Computed values

The reaction OH* + EtSH → SEt* + H2O (EtSH = ethanethiol) on methylated amorphous SiO2 (a model of SiOCH), with 2.8 Si-CH3 and 1.4 OH per nm² (1.45 nm² cell) was studied in ωB97M-V//r2SCAN+rVV10 (remark: r2SCAN+rVV10 missed its lab check on barriers; one patch of a glass that a learned potential made; the slab may have a lower form), where its transition-state energy relative to the adsorbed state equals 1.79 eV and its saddle-point energy relative to the isolated reactants equals 1.16 eV.
Within HSE06-D3(BJ)//r2SCAN+rVV10, the etch step (*Si)(*SiH)2SiF + HF(g) → (*Si)(*SiH)SiF2 + *SiH2 (HF breaking the Si-Si chain bond) on Si(110) surface with each topmost Si atom bonded to one H atom (1.25 nm² surface cell) (remark: r2SCAN+rVV10 missed its lab check on barriers) is found to have a ΔE‡ relative to the adsorbed reactants of 2.03 eV, a ΔETS vs. isolated reactants of 1.76 eV and an energy barrier for the reverse reaction of 1.99 eV.